reaction Ru(EtCp)2* → Ru(cyclo[C(CHCH3)CHCHCHCH])(EtCp)* + H* on Ru(0001) precovered with 3.8 NH per nm², slab cell with a surface area of 1.59 nm² by rev-vdW-DF2 (remark: this method missed its lab check on clean surfaces' barriers) => forward barrier Ea,fwd, referenced to the adsorbed reactant 0.62 eV, ΔEa,app (covered − clean), with gas-phase reference states 0.71 eV